We ran MACE-MPA-0 (machine-learned potential) on SnGe2Te3 (space group Cm) and found that its heat of formation is -0.17 eV per atom.

When FeCo2NiB2 (space group Fmm2) is calculated with TPSS, the electronic DOS in a window of about ±0.2 eV centered on the Fermi energy is 0.947 states/eV per atom, the DOS spin polarization near E_F is -52.68 % and the highest spin moment of any atom is 2.122 Bohr magnetons.

We ran GGA-PBE on Sc7InN8 (space group C2/m) and found that its hole conductivity effective mass (directional harmonic mean) is 0.376 m₀.

We ran PET-OMat-S (machine-learned potential) on TaCrAl10 (space group P312) and found that its bulk modulus B_0 is 99 GPa.

We ran GGA-PBEsol on Ga2AsSb (space group P3m1) (on the lattice of Al2AsSb) and found that its single-crystal elastic constant C44 is 27.67 GPa, its ν (Hill average) is 0.246, its polycrystalline P-wave velocity is 4.276 km s⁻¹, its transverse sound velocity v_t of the polycrystalline aggregate is 2.483 km s⁻¹ and its θ_D from elastic constants is 276.8 K.

When hcp titanium is calculated with GGA-PBEsol, the electronic DOS in a window of about ±0.2 eV centered on the Fermi energy is 1.108 states/eV per atom and the average v_F is 2.684 10⁵ m/s.

We ran GGA-PBE on Na2V3Cl8 (space group R-3m) (remark: not the ground state) and found that its highest spin moment of any atom is 2.458 Bohr magnetons.

We ran MACE-MPA-0+D3(BJ) (machine-learned potential) on Ga3AlAs4 (space group P3m1) and found that its lowest optical phonon frequency at Γ (imaginary shown as negative) is 50.17 1/cm.